{"compound": "Ag2ScBO4", "space_group": "I-4", "method": "HSE", "calculated band gap [eV]": 2.4}
{"compound": "B5N2As3", "space_group": "R3m", "method": "SevenNet-0 (machine-learned potential)", "remark": "doubtful: it relaxed to a cell whose proportions differ from the given one's by over 8%", "lowest optical phonon at the zone centre (negative if imaginary) [cm⁻¹]": 86.19}
{"compound": "Al1 V1", "space_group": "#65", "method": "HSE", "volume [Å³ per atom]": 14}
{"compound": "Ga4 N1 P3", "space_group": "#221", "method": "r²SCAN", "volume [Å³ per atom]": 15}